- CdZr in P4/nmm, #129, (001) face, d<sub>slab</sub> = 8.9 Å: PET-OMAD-S (machine-learned potential) specific surface energy 2.08 J/m2